Simulation summary

wurtzite GaN in No. 186, Ga-site Mn paired with Ga-site In, charge +2, spin 1, about C1 symmetry, nucleus: Ga with 4 N at 1.92 to 2.04 Å, 3.19 Å from the atom with the most spin
functional: PBEsol on HSE06 geometries
remark: the isotropic part lacks core polarization
A_iso(⁶⁹Ga): 25.4 MHz
⁶⁹Ga anisotropic hyperfine parameter b (A∥ = a + 2b): 2.32 MHz

cubic Al₃InP₄ in No. 215, Al-site Na, atomically ordered alloy, growth limit most favourable to defect formation, sodium and aluminum chemical potentials of -0.77 and -1.24 eV, respectively, measured from the elements
functional: r2SCAN with HSE06 band edges
remark: the defect may not keep this charge in a larger cell; not checked against measurements
E_f(q = +3, EF = E_VBM): 3.09 eV
E_f(q = +2, EF = E_VBM): 3.16 eV